compound; symmetry; functional; remark; result
SrCaCdBr6; P-31c; r²SCAN+rVV10; -; "effective mass of holes in the a–b plane 16 m_e; hole effective mass along c 1.4 m_e"
YScIr; Pnma; r2SCAN meta-GGA; -; "λ at the reflectance dip 530 nm; R_min at the reflectivity dip 43 %"
Ta2MnPd8; C2/m; r2SCAN meta-GGA; -; largest magnetic moment from the spin density integrated over an atomic sphere 4.22 Bohr magnetons
Fe3F8·2H2O; P-1; r²SCAN+U shifted to the HSE06 gap; -; "theoretical onset–gap separation (E_onset − E_gap) 0.02 eV; photon energy hν at the 10 per micron onset of direct absorption 1.35 eV; direct absorption coefficient at 589 nm 0.00 per μm"
Ni2GeS3; Cc; HSE06 hybrid DFT; -; theoretical lowest direct bandgap 0.48 eV
CsBiMnCl6; P312; HSE06 hybrid DFT; -; theoretical bandgap 4.79 eV
Ca2MnNi3Ge4; P-4m2; r2SCAN meta-GGA; -; "absolute value of the nuclear quadrupole coupling constant of manganese 6.39 MHz; highest-frequency Mn NQR line 1.73 MHz"
FeNiAl2; P4/mmm; r2SCAN meta-GGA; metallic, and in good metals electrons carry most of the heat; "K/G 1.38; longitudinal wave velocity 6.84 km s⁻¹; shear-wave speed c_s 4.16 km s⁻¹; average sound velocity 4.59 km s⁻¹; Debye temperature T_D 599 K; κ_L,min 1.6 W/(m K)"